(001) bcc Fe surface in Im3̄m, thickness t = 5.7 Å by r²SCAN (remark: doubtful: it includes the strain energy of another functional's geometry) -> surface energy 2.39 J m⁻²; vs experiment: Fe (Im-3m): mean surface energy 2 J/m² (rounded value)
TiSi₂, film with its surfaces parallel to the (001) planes, thickness ≈ 11 Å by PBEsol -> cell parameter a 4.758 Å, lattice parameter b 8.177 Å, ⟨d_NN⟩ 2.508 Å, thickness excluding van der Waals radii 8.511 Å
CoCu in P-6m2 by LDA -> volume 10.5 Å^3/atom
TaW₃Ag in Cm by PBEsol -> volume 16.2 Å^3/atom
Rb₄Pd₃Ni₃S₈ in C2, substitutional gallium on the nickel site (Ga_Ni) (site 3 of 3), substitution level 1/6 by PBEsol (remark: doubtful: it includes the strain energy of another functional's geometry) -> substitution energy E_sub 0.80 eV
InGaAlN3 in P21, (100) surface, 9.8 Å film by PBE0@PBE -> EA 3.46 eV
In3Al3AsP2Bi3 in Cm by PET-OMat-S+D3(BJ) (machine-learned potential) -> S-wave velocity of the polycrystalline material 2.088 km/s, Debye temperature derived from elastic moduli 225.2 K
(112̄0) HfSiC₂ surface in R3m, thickness t = 8.2 Å by PBEsol (remark: doubtful: the cell, or its vacuum, may be too small for this result) -> surface energy 1.65 J m⁻²
InGaAl₂SbAs₃ in Pm, substitutional tellurium on the antimony site (Te_Sb), substitution level 1/4 by PBEsol (remark: doubtful) -> substitution energy E_sub -0.14 eV
MgCd₃Se₂Te₂ in P3m1 by PBE -> cell parameter a 4.504 Å, c lattice constant 14.66 Å, D_calc 4.993 g cm⁻³, ⟨d_NN⟩ 2.718 Å, minimum interatomic distance 2.599 Å
Na₂Zn₂AsSb in P4mm, neutral sodium self-interstitial (Naᵢ), 24 atoms/cell by PBE -> D(E) averaged from about 0.4 eV below to about 0.4 eV above E_F 0.131 states/eV per atom
(112̄0) CsVBr₃ surface in P6₃/mmc, thickness t = 14.9 Å by PBE (remark: not the ground state; doubtful: it includes the strain energy of another functional's geometry) -> surface energy 0.16 J m⁻²
(101) HfWO₄ surface in P4/mmm, thickness t = 11.6 Å by PBE -> surface energy 0.86 J m⁻²
theta-Al₂O₃ by LDA -> computed electronic band gap 4.80 eV; vs experiment: band gap 7.4 eV (θ)
TlAlPAs in Pm, (010) surface, 6.2 Å film by PBE -> ⟨d_NN⟩ 2.459 Å, extent of the slab's atomic coordinates along the surface normal 4.691 Å, minimum interatomic distance 2.336 Å
(100) ZrTiGe₂Si₂ surface in C2, thickness t = 10.9 Å by PET-MAD-S 1.6 (machine-learned potential) -> surface energy 1.43 J m⁻²
Na₂GeO₃ in Cm, substitutional antimony on the germanium site (Sb_Ge), substitution level 1/6 by HSE06@PBE -> computed max. energy gap near E_F 2.605 eV, computed E_gap (HOMO-LUMO) 1.179 eV, total spin moment per cell 1 μ_B, maximum atom-resolved spin moment 0.152 μ_B
(110) body-centered cubic Nb surface, thickness t = 4.7 Å by r²SCAN (remark: doubtful: it includes the strain energy of another functional's geometry) -> surface energy 2.22 J m⁻²; vs experiment: Nb (Im-3m): mean surface energy 2.1 J/m² (high temperature, printed temperature unit doubtful)
Cs₂SnPbI₆ in Pmn2₁ by PBE -> D_calc 4.692 g cm⁻³, ⟨d_NN⟩ 3.338 Å, cell parameter a 4.854 Å, lattice parameter b 10.89 Å, c lattice constant 18.12 Å, average nearest-neighbor distance around Pb (CN = 6) 3.285 Å
Fe2Co6PdPtNi6 in I-42m by PET-OMat-S (machine-learned potential) -> S-wave velocity of the polycrystalline material 2.901 km/s, Debye temperature derived from elastic moduli 426.4 K
Hf4ZrAl3 in P-6m2 by PBEsol -> D_calc 9.447 g cm⁻³, ⟨d_NN⟩ 2.971 Å, cell parameter a 6.064 Å, c lattice constant 4.891 Å, average nearest-neighbor distance around Zr (CN = 12) 3.038 Å, average nearest-neighbor distance around Al (CN = 12) 3.014 Å
Ti4Si3Ge in Cmmm by LDA -> ΔE_f -0.60 eV atom⁻¹
(100) Bi₂O₂S surface in I4/mmm, thickness t = 3.8 Å by SCAN -> EA 3.38 eV
AgCuNiSn, (110) film, about 9 Å thick by PBE -> computed electronic band gap 0.00 eV